Simulation summary

A surface Mo atom (bonded to 10 Mo, and to C of the adsorbate; level with the adsorbate-free surface's top heavy atom) beside intact adsorbed Hf(NEt2)4 on clean Mo(110) surface (areal coverage of 0.65 per square nanometer) was studied in r2SCAN on r2SCAN+rVV10 geometries, where its net Bader charge of the molybdenum atom in the ground state equals 0.05 e and its QTAIM charge of Mo in the presence of the core hole, including the hole's charge equals -0.39 e.
solid Pb(C9H16NS2)2 (C9H16NS2 has SMILES CCN(C(=S)[S-])C1CCCCC1) (molecular crystal, sp. gr. P-1, Z(primitive) = 2) was studied in rev-vdW-DF2, where its density equals 1.860 g/cc and its lowest Γ-point optical phonon wavenumber equals 26 cm-1.
Dissolved Mg in Os in P63/mmc was studied in optB86b-vdW on r2SCAN geometries (remark: the same calculation in r2SCAN missed its lab check on differences between solutes), where its equilibrium vacancy-mechanism diffusion activation energy Q, measured from its lowest-energy site equals 6.03 eV.
The etch step *Cu + *OH + HCl(g) → *Cu-Cl + H2O(g) (HCl turning OH into H2O; once the site has reacted with 1 HCl) on bare (111) surface of Cu₂O (in-plane cell area of 1.24 nm²) was studied in HSE06-D3(BJ)//r2SCAN+rVV10 (remark: not checked against measurements; other bonds change too; the surface is metastable, as it has a lower form), where its adsorption energy E_ads before reaction (negative = exothermic) equals -0.54 eV, its E(separated products) − E(separated reactants) equals -0.86 eV, its reaction energy from separated reactants to separated products at the most favorable site found equals -0.85 eV, its energy of the adsorbed products relative to the separated reactants equals -1.31 eV and its energy required to desorb the volatile reaction product equals 0.45 eV.
diffusion of O along the Σ11 (332)[1-10] symmetric tilt GB in fcc Cu was studied in r2SCAN meta-GGA (remark: this method missed its lab check), where its relative energy of substitutional O, referenced to the most stable O state there equals 0.37 eV and its relative energy of interstitial O, referenced to the most stable O state there equals 0.00 eV.
Within HSE06 ΔSCF on r2SCAN geometries, the boron–beryllium complex (B_Al–Be_Al) in wurtzite aluminum nitride (charge -1, atom: B with 4 N at 1.62 to 1.73 Å, part of the defect) (remark: such values missed their lab check, which had only other elements) is found to have a B 1s XPS chemical shift vs. B on the Al site (q = 0) of -0.65 eV.
Within DD-PBE0 on HSE06 geometries, the yttrium–vacancy complex (Y_Hf–Va_O) in ordered Hf₀.₅Zr₀.₅O₂ in Pc, #7 (polar orthorhombic phase, Hf and Zr in alternate (001) planes, charge 0, spin 1/2, on the O site with 2 Hf and 1 Zr at a mean 2.11 Å, about C1 symmetry, nucleus: Y with 7 O at 2.21 to 3.02 Å, part of the defect, 3.8 Å from the atom with the most spin) is found to have a N↑ − N↓ in the atom's Voronoi cell of 0.192 electrons.
A boron interstitial defect in wurtzite beryllium oxide in P6₃mc, #186 (defects of charge +3 at 1×10²⁰ cm⁻³, no scattering by free electrons or holes, mean over crystal directions) was studied in PBEsol (partly with r2SCAN force constants) + T-matrix and Boltzmann transport (remark: the same calculation in r2SCAN missed its lab check on dopants that give free carriers; the defect's scattering is probably a little low), where its phonon heat conductivity at a temperature of 200 K equals 250 W m⁻¹ K⁻¹, its phonon heat conductivity at a temperature of 400 K equals 123 W m⁻¹ K⁻¹ and its phonon heat conductivity at a temperature of 600 K equals 88.5 W m⁻¹ K⁻¹.
Within optB88-vdW//rev-vdW-DF2, the splitting of Co acetylacetonate, Co(acac)*, into Co* and acac* on Co/Si-terminated CoSi₂(110) (acac: acetylacetonate) (remark: this method puts whole depositions too far uphill) is found to have a reaction energy E_rxn, non-interacting separate adsorbates of -0.75 eV.
Within r2SCAN meta-GGA, a Ga atom (bonded to 4 O; 2.39 Å from the defect) at interstitial H (charge -1; as a hydroxyl; nearest metals Ga at 2.4 Å, Ga at 2.5 Å, Zn at 2.8 Å, Ga at 2.8 Å and Zn at 3.3 Å) in amorphous Ga-Zn oxide (Ga:Zn = 1:2) (remark: not checked against measurements; a learned potential made the glass; it may ionize in a larger cell; metals trap two of the electrons, and in HSE06 such forms are almost never as stable as charge +1; includes a lasting rearrangement of the glass; without the cell's charged background, about 0.2 eV higher per unit of positive charge; with the core hole its sign may differ) is found to have an initial-state ΔBE(Ga 1s) vs. the Ga mean in the defect-free film of 0.07 eV and an initial-state Ga 1s core-level binding energy shift relative to the same atom in the defect-free structure of 0.54 eV.
a short-circuited RuO₂(100)/Hf₀.₅Zr₀.₅O₂(001)/RuO₂(100) capacitor with a polar Pca2_1 film and O-terminated electrodes (8 cation planes thick, ordered alloy, rutile RuO2 strained to fit the film, abrupt single-domain model, polarization counted from cubic fluorite, with 1/2 O added and 1/2 H added for each outermost cation at its top interface, polarized toward the top interface) was studied in r2SCAN+rVV10 (remark: not checked against measurements; an energy is sensitive to spin; the reference film became distorted at an interface; includes any change in the interface's reconstruction), where its interface hydroxylation energy vs. O₂ and H₂ at 0 K, without corrections equals -2.14 eV per OH added.
An O atom (bonded to 2 Ga and 1 Zn; to 2 Ga without the defect; 3.22 Å from the defect) at an O vacancy holding two H (charge +2; as one H on metal and a hydroxyl; the missing O was bonded to 2 Ga and 1 Zn; nearest metals Ga at 1.5 Å, Zn at 2.4 Å, Ga at 2.5 Å, Zn at 3.1 Å and Zn at 3.3 Å) in amorphous Ga-Zn mixed oxide with a molar Ga-to-Zn ratio of 1:1 was studied in LAK on r2SCAN geometries (remark: such values missed their lab check; a learned potential made the glass), where its ¹⁷O quadrupole coupling C_Q (eQV_zz/h) equals 5.41 MHz.